Simulation summary

r2SCAN+rVV10 predicts that cubic KPb₃₁Se₃₂ (Pm3̄m, no. 221) has a ΔHf of -0.7 eV atom⁻¹.
r2SCAN+rVV10 gives rhombohedral TiTa₃O₆ (R3̄, no. 148) a ΔHf of -2.8 eV atom⁻¹.
r2SCAN predicts that monoclinic AgAu₅ (C2/m, no. 12) has a ΔHf of 0.0 eV atom⁻¹.
r2SCAN predicts that La2Au3In5 (Cmc21) has a ΔHf of -0.7 eV atom⁻¹.
r2SCAN+rVV10 predicts that monoclinic scandium oxyiodide (C2/m, no. 12) has a ΔHf of -2.8 eV atom⁻¹.
r2SCAN predicts that rhombohedral PbAu₃O₆ (R3̄, no. 148) has a ΔHf of -0.3 eV atom⁻¹.
r2SCAN gives hexagonal Ca₂IrO₄ (P6̄2m, no. 189) a ΔHf of -2.2 eV atom⁻¹.
r2SCAN predicts that trigonal ordered Ba₀.₈₇₅Sr₀.₁₂₅Ru₂O₆ (P3̄1m, no. 162) has a ΔHf of -1.7 eV atom⁻¹.
r2SCAN gives monoclinic ordered Sc₀.₂₅Ga₀.₇₅N (Cm, no. 8) a ΔHf of -0.9 eV atom⁻¹.
r2SCAN predicts that hexagonal Er₂PdAl₃ (P6₃/mmc, no. 194) has a ΔHf of -0.8 eV atom⁻¹.
r2SCAN+U gives triclinic ordered Ca₃FeAlZr₁.₇₅Ti₀.₂₅SiO₁₂ (P1, no. 1) a ΔHf of -3.3 eV atom⁻¹.
r2SCANh gives orthorhombic Hf₈Sn₇O₂₈(CO₄) (Fmmm, no. 69) a ΔHf of -2.6 eV atom⁻¹.
r2SCAN gives orthorhombic Y₂Zn₃Si (Pmc2₁, no. 26) a ΔHf of -0.6 eV atom⁻¹.
r2SCAN+U gives monoclinic ScTi₂O₅ (Cc, no. 9) a ΔHf of -3.4 eV atom⁻¹.
HSE06 predicts that Sr3Ta4O12F2 (R-3m) has a ΔHf of -3.2 eV atom⁻¹.
r2SCAN gives monoclinic AuTa₃O₈ (P2₁/c, no. 14) a ΔHf of -2.6 eV atom⁻¹.
r2SCAN predicts that tetragonal Zn₂VO₄ (P4₁22, no. 91) has a ΔHf of -2.0 eV atom⁻¹.
r2SCAN+rVV10 predicts that Li2ReBr6 (C2/m) has a ΔHf of -1.0 eV atom⁻¹.
r2SCAN predicts that rhombohedral Ca₂Co₃O₈ (R3̄m, no. 166) has a ΔHf of -1.8 eV atom⁻¹.
HSE06+D3 predicts that rhombohedral tin hypothiodiphosphate (R3̄, no. 148) (spin-unpolarized) has a ΔHf of -0.4 eV atom⁻¹.
r2SCAN gives orthorhombic Pt₄AuZn (Cmmm, no. 65) a ΔHf of -0.2 eV atom⁻¹.
r2SCAN predicts that rhombohedral LuBi₁₅Zr₁₆O₅₆ (R3̄m, no. 166) has a ΔHf of -2.6 eV atom⁻¹.
r2SCAN predicts that La2ZnGaC2 (Cm) has a ΔHf of -0.5 eV atom⁻¹.
HSE06 gives monoclinic Y₃Cu₄W₈AsO₃₂ (C2, no. 5) (spin-unpolarized) a ΔHf of -2.1 eV atom⁻¹.
r2SCAN gives cubic Hf₃TaN₄ (Pm3̄m, no. 221) a ΔHf of -1.6 eV atom⁻¹.
r2SCAN gives trigonal ScMgB (P3̄m1, no. 164) a ΔHf of -0.4 eV atom⁻¹.
r2SCAN predicts that triclinic Ba₄Sr₂Y₃Sb₃O₁₈ (P1, no. 1) has a ΔHf of -2.9 eV atom⁻¹.
r2SCAN predicts that melilite-type Eu₂MnSi₂O₇ has a ΔHf of -3.0 eV atom⁻¹.
r2SCAN+U gives orthorhombic perovskite HoGaO₃ a ΔHf of -3.1 eV atom⁻¹.
r2SCAN predicts that rhombohedral ScAl(BO₃)₂ (R3̄, no. 148) has a ΔHf of -3.1 eV atom⁻¹.
r2SCAN predicts that hexagonal Mo₂GaB (P6₃/mmc, no. 194) has a ΔHf of -0.3 eV atom⁻¹.
r2SCAN predicts that cubic LiCa₄Ga (F4̄3m, no. 216) has a ΔHf of -0.2 eV atom⁻¹.